DFT results

Within r²SCAN with half a core hole, an O atom (neighbours Zn at 1.90 Å (which has 5 O), In at 2.13 Å (5 O), In at 2.14 Å (6 O)) in In-Ga-Zn oxide (amorphous, 10:1:1 metal atomic ratio) (defect-free, quenched sample 5, 1 eV broadening, energy scale calibrated to ZnO's measured peak) (remark: not checked against measurements; a learned potential made the glass) is found to have a σ_peak (O K-edge absorption, 1st of 4 peaks) of 0.94 Mb, an O K-edge XAS peak cross-section (peak 2 of 4) of 0.95 Mb, an O K-edge XAS peak height (absolute cross section, 3rd of 4 peaks) of 0.81 Mb and a σ_peak (O K-edge, peak 4 of 4) of 0.50 Mb.